monoclinic hafnia, Sr_Hf–Ti_Hf center
functional: PBE0
remark: the host may rearrange around Sr_Hf–Ti_Hf(0); the host may rearrange around Sr_Hf(0)
association energy (energy released on pairing) for Sr_Hf⁰ + Ti_Hf⁰ -> (Sr_Hf–Ti_Hf)⁰: 0.85 eV